Calculated properties

[rev-vdW-DF2//r2SCAN+rVV10] Fe bulk in Im-3m, etch reaction Fe(s) + 2 HCl(g) + pyridine(g) → FeCl2(py)(g) + H2(g) (py = pyridine) (remark: only r2SCAN+rVV10 has a lab check's verdict): overall reaction energy, normalized per atom removed = -0.33 eV
[HISS] twofold-coordinated O with a dangling bond (bonded to two Al) near the a-Al2O3/monolayer-MoS2 interface, 1.3 Å from interface 1 on the amorphous Al2O3 side (remark: one site in one model; the defect moves or rebonds away from this site; includes a wider rearrangement of the stack; its depth differs with its charge; the same calculation in HSE06 missed its lab check): E_t − E_V (+1/-1, ML MoS2) = 0.72 eV
[DFT-PBEsol] amorphous SiO2 surface model (OH coverage = 4.1 nm⁻²), band of the bend of OH bonded to Si (mixed with the motion of the slab's own bonds; the 3rd highest in wavenumber of 3 such; one mode per cell) at the reacting site before the step O-H* + Si(nPr)(OMe)3 → O-Si(nPr)(OMe)2* + MeOH, A_cell = 1.5 nm² (remark: such values missed their lab check in r2SCAN+rVV10; one small patch, and a learned potential made the glass; less sure, as it couples to atoms that were held): harmonic normal-mode frequency = 812 cm⁻¹
[hybrid DFT (HSE06)] O vacancy with added 2 H near the interface of SiO2 on the polar faces of 4H-SiC, d = 3.1 Å into a-SiO2 from interface 1, 4H-SiC(0001) Si face / a-SiO2 (remark: one site in one model; one charge is only metastable; the passivant doesn't stay bonded at the defect; this method missed its lab check): E_t − E_v (+4/+2), 4H-SiC = -1.22 eV, E_t − E_v (+3/+2), 4H-SiC = -2.65 eV
[optB88-vdW//rev-vdW-DF2] the reaction SiH3CH3* → SiH2CH3* + H* on Si-terminated tetragonal WSi2(112) precovered with 6.4 Br per nm², 1.24 nm² cell (remark: the same calculation in rev-vdW-DF2 missed its lab check on clean surfaces' barriers; the layer has a lower arrangement that the search missed; the surface itself rearranges; it binds differently on the clean surface): TS energy shift, covered minus clean surface, gas-referenced = 0.63 eV
[binary-encounter-Bethe (BEB) theory on G0W0 levels//ωB97X-D3(BJ)] gaseous CuCl(vtms), name: chloro(vinyltrimethylsilane)copper (remark: not checked against measurements): Maxwell-averaged electron ionisation rate coefficient ⟨σv⟩ at T_e = 2 eV = 4.8e-16 m³/s, Maxwell-averaged electron ionisation rate coefficient ⟨σv⟩ at T_e = 3 eV = 4e-15 m³/s, Maxwell-averaged electron ionisation rate coefficient ⟨σv⟩ at T_e = 5 eV = 2.7e-14 m³/s, Maxwell-averaged electron ionisation rate coefficient ⟨σv⟩ at T_e = 10 eV = 1.5e-13 m³/s
[HSE06 on r2SCAN geometries] amorphous InGaO_x (In/Ga = 1/5), O atom (bonded to 2 In and 1 Ga at 1.81 to 2.11 Å), defect-free, melt-quenched sample 6 (remark: such values missed their lab check; a learned potential made the glass): NQCC C_Q for ¹⁷O = 5.40 MHz
[r2SCAN+rVV10] amorphous LaAlO3 network, reaction Al-O + H2S → Al-SH + H-O of one molecule with one Al-O bond, at one 1.8 Å bond picked for a low transition state and for a low product, with the attacked Al bonded to 4 O, and the leaving O to 1 Al and 2 La at angles of 105° and 107° to the bond, before the molecule comes (remark: a learned potential made the glass): net Bader charge of the aluminum atom under attack = 2.48 e, q_Bader(leaving O) = -1.50 e
[DFT (r2SCAN)] amorphous In-Zn oxide (In:Zn = 1:5), Zn atom (bonded to 3 O; to 4 O without the defect; 1.67 Å from the defect) at an O vacancy (charge 0; the missing O was bonded to 2 In and 2 Zn; nearest metals Zn at 1.7 Å, In at 1.9 Å, In at 2.3 Å, Zn at 2.3 Å and Zn at 2.9 Å) (remark: not checked against measurements; a learned potential made the glass; it may ionize in a larger cell; with the core hole its sign may differ): initial-state zinc 1s core-electron binding energy minus its mean value in the film without defects = 0.58 eV, Zn 1s BE shift (initial state only, same atom, defective minus pristine) = 0.88 eV
[DFT (r2SCAN)] wurtzite aluminum nitride in P63mc, As dopant on a N site, net spin moment: 1 μB for charge +1, 0 μB for charge 0 (remark: this method missed its lab check): (0/+1) thermodynamic transition level above the valence band edge = 0.76 eV, donor ionization energy (0/+1) = 4.15 eV
[r2SCAN-D4//ωB97X-D3(BJ)] reactant complex of the gas-phase ligand exchange Ni(Me-amd)2 + AlH3 → NiH(Me-amd) + AlH2(Me-amd), singlet; Me-amd: N,N'-dimethylacetamidinate (remark: not checked against measurements; spin-contaminated): relative enthalpy at 298 K (vs. separated reactants) = -144.0 kJ mol⁻¹
[RPBE ΔSCF on r2SCAN+rVV10 geometries] W(110) with half a monolayer of O adsorbed at three-fold hollows in a (2×1) pattern, N atom (in H3N2; bonded to 2 H and N, and to W of the surface) of the adsorbed product of the step N2H4 → NHNH2* + H* (N2H4 dissociates at a bond to H), surface coverage 0.88 nm⁻² (remark: its lab check passed, but had no case like this; the product may have lower forms): N 1s core-level binding energy relative to E_F (calibrated against one experimental peak) = 400.80 eV
[DFT-PBEsol] perovskite SrTiO3:Ba (4 Ba_Sr per 8 f.u.), one quasi-random cell, (111) film at -2% biaxial strain, space group Cc, pseudocubic axes a ≤ b ≤ c (remark: not checked against measurements; functionals disagree on whether it's polar; for one orientation of the dopants; omits the quantum motion that keeps real SrTiO3 non-polar; includes local shifts around the defects): average polar displacement of Ti along a = 0.055 Å, polar displacement parallel to b averaged over titanium sites = 0.055 Å, site-averaged Ti polar displacement δ_c = 0.057 Å
[RPBE//r2SCAN+rVV10] Ge(111) surface with each topmost Ge atom bonded to one Cl atom, etch step F(g) → F (on the site's own Ge), with none of the surface's bonds parted (the first reaction of F• near the Ge-Ge back bond of (*Ge)3GeCl), 1.25 nm² slab model (remark: not checked against measurements; a state is metallic, and so sensitive to the k-mesh): E(product) − E(separated reactants) = -2.27 eV
[r2SCAN+rVV10] wurtzite-phase Ga0.67Sc0.33N (0001) layer between two grounded Al-terminated NiAl (001) contacts, 8-cation-layer monodomain film, minority cations ordered in zigzag chains, sharp interfaces, CsCl-structure NiAl electrodes strained to the film lattice (remark: not checked against measurements): zero-field out-of-plane polarisation of the structure at the film centre, referenced to the layered hexagonal structure = 119.2 μC/cm2, D-field in the middle of the film = 122.5 μC/cm2, mid-film ε_⊥ (vs. bulk clamped to the film's in-plane lattice) = 0.4 %, mean out-of-plane polar cation–anion displacement δ_z in the bulk crystal = 0.58 Å
[r2SCAN+rVV10//rev-vdW-DF2] reaction cyclo[C(CCH2)CCHCHCH]* → cyclo[CCCHCHCH]* + CH2C* on Co/Si-terminated CoSi2(110) (remark: not checked against measurements; the surface itself rearranges): reaction energy E_rxn, non-interacting separate adsorbates = 0.48 eV